Calculated properties

r2SCAN run on Yb contact on InP(110) finished: interface energy = -2.92 J/m²
r2SCAN run on V3Ir contact on InAlAs2(110) finished: interface energy = 1.35 J/m²
r2SCAN run on TiCo3 on 6H-SiC(0001) finished: interface energy = 1.47 J/m²
r2SCAN run on MoN on AlSb(001) finished: interface energy = -0.14 J/m²
r2SCAN run on ZrCo2 on Si(110) finished: interface energy = -0.53 J/m²
r2SCAN run on Ti2Cu3 contact on AlGaSb2(001) finished: interface energy = 0.33 J/m²
r2SCAN run on CrB2 on H-terminated diamond(001) finished: interface energy = 3.13 J/m²
r2SCAN run on Mo contact on In2AsP(001) finished: interface energy = 0.69 J/m²
r2SCAN run on Yb contact on ZnTe(110) finished: interface energy = -3.50 J/m²
r2SCAN run on Gd3Si5 contact on AlGaN2(0001) finished: interface energy = 0.69 J/m²
r2SCAN run on PtIn2 contact on AlGaN2(10-10) finished: interface energy = 1.87 J/m²
r2SCAN run on Fe3Ge contact on CdSe(000-1) finished: interface energy = 0.96 J/m²
r2SCAN run on Co contact on ZnTe(001) finished: interface energy = 1.62 J/m²
r2SCAN run on NbN contact on GaN(0001) finished: interface energy = 0.33 J/m²
r2SCAN run on Yb contact on CdTe(001) finished: interface energy = -2.82 J/m²
r2SCAN run on Co on AlN(0001) finished: interface energy = 2.64 J/m²
r2SCAN run on NbN contact on Si(111) finished: interface energy = 0.88 J/m²
r2SCAN run on Nb3Ge on CdZnTe2(110) finished: interface energy = 1.05 J/m²
r2SCAN run on TiFe2 contact on 4H-SiC(0001) finished: interface energy = 1.65 J/m²
r2SCAN run on VN on AlAs(001) finished: interface energy = 1.10 J/m²
r2SCAN run on TaN contact on β-Ga2O3(001) finished: interface energy = -1.16 J/m²
r2SCAN run on Er5Si3 on ZnO(0001) finished: interface energy = -4.38 J/m²
r2SCAN run on Ni2In on 6H-SiC(0001) finished: interface energy = 0.93 J/m²
r2SCAN run on MoN contact on CdTe(001) finished: interface energy = 0.79 J/m²
r2SCAN run on CoPt on 4H-SiC(0001) finished: interface energy = 0.69 J/m²
r2SCAN run on Y3Au2 contact on β-Ga2O3(100) finished: interface energy = -3.65 J/m²
r2SCAN run on MoN contact on AlN(000-1) finished: interface energy = 0.21 J/m²
r2SCAN run on LaRh3 contact on AlGaAs2(001) finished: interface energy = -0.51 J/m²
r2SCAN run on TaN contact on AlGaSb2(110) finished: interface energy = 0.57 J/m²
r2SCAN run on TiAl on AlGaSb2(001) finished: interface energy = 0.83 J/m²
r2SCAN run on LuB2 contact on β-Ga2O3(001) finished: interface energy = -2.57 J/m²
r2SCAN run on HfCo2 contact on GaN(000-1) finished: interface energy = 0.05 J/m²